Calculated properties

Au (space group No. 166) was studied in DFT-LDA (remark: doubtful: it includes the strain energy of another functional's geometry), where its ΔE vs. FCC equals 0.50 meV per atom.
Within MEAM (force field), Pt (space group Im-3m) is found to have a ΔE vs. FCC of 275.8 meV per atom.
4H-Cu (space group No. 194) was studied in GFN1-xTB (tight binding), where its ΔE vs. FCC equals 3.84 meV per atom.
Pd (space group R-3m) was studied in HSE06 hybrid DFT (remark: doubtful: it includes the strain energy of another functional's geometry), where its ΔE vs. FCC equals 39.27 meV per atom.